Computed values

Calculations on Sr2(CN2)Cl2 (C2/m, monoclinic) with GW (G0W0 from r²SCAN) yield a calculated energy gap of 6.6 eV.

Calculations on Cu3O2(AsO4) (Cmc21, orthorhombic) with r2SCAN yield a me* along c of 1.0 m_e, an electron m* (∥ a) of 25 m_e and an electron effective mass me* along the b direction of 43 m_e.

Calculations on Y2Cu3Ga5 (P-4m2) with r2SCAN yield a bulk elastic modulus of 98 GPa.

Calculations on HfGaGe (Cmcm, orthorhombic) with r2SCAN yield a total DOS at the Fermi energy calculated with SOC of 0.36 per eV per atom.

Calculations on Ba3Ti2VO8 (P-3m1, trigonal) with r²SCAN+U yield a mean Bader basin volume V_Bader of Ba of 23.3 Å³, a mean Bader basin volume V_Bader of Ti of 8.1 Å³, a mean Bader basin volume V_Bader of V of 9.8 Å³ and a mean Bader basin volume V_Bader of O of 15.2 Å³.

With r²SCAN shifted to the HSE06 gap, we obtain for BaSnO2 (P21/c, monoclinic) a long-wavelength refractive index of 2.23, a high-frequency dielectric constant of 4.97, a refractive index n (λ = 589 nm) of 2.44, a Δn(λ → ∞) of 0.092, a 589 nm birefringence of 0.284 and a direct absorption onset at α = 1 μm⁻¹ of 2.26 eV.

Calculations on YTi2Si4 (Immm, orthorhombic) with r2SCAN yield an yttrium 4d density of states at the Fermi energy per eV per yttrium atom of 0.36, a titanium 3d density of states at the Fermi energy per eV per titanium atom of 1.06 and a silicon 3p density of states at the Fermi energy per eV per silicon atom of 0.14.

With r²SCAN+U, we obtain for Mn6(PO4)4·H2O (Cc, monoclinic) a rate of change of the band gap with pressure of -4.6 meV/GPa, a calculated band gap volume deformation potential of 0.48 eV, a calculated derivative of the smallest direct gap with respect to ln V of 0.02 eV, a logarithmic derivative of the magnetic moment with respect to volume of 0.05 and a K of 104 GPa.